{"compound": "breakdown of RhO(CH2CHCH2) already adsorbed on rhodium (111) into RhO* and CH2CHCH2*", "method": "harmonic transition-state theory on rev-vdW-DF2", "remark": "this method missed its lab check on barriers", "log10 k_f(200 °C) in s⁻¹": 6.0, "log10 k_f(300 °C) in s⁻¹": 7.1, "log10 k_f(400 °C) in s⁻¹": 7.9, "log10 k_b (s⁻¹ per site, unit coverages) at 300 °C": 10.5}
{"compound": "dissociation of adsorbed CH4 into adsorbed CH3 and H on Mo(110)", "method": "harmonic transition-state theory on optB88-vdW//rev-vdW-DF2", "remark": "the same calculation in rev-vdW-DF2 missed its lab check on barriers", "log10 k_f(200 °C) in s⁻¹": 2.9, "log10 k_f(300 °C) in s⁻¹": 4.0, "log10 k_f(400 °C) in s⁻¹": 4.9, "log10 k_b (s⁻¹ per site, unit coverages) at 300 °C": 0.5, "log10 of the reaction probability per incident gas molecule at 300 °C": -6.9}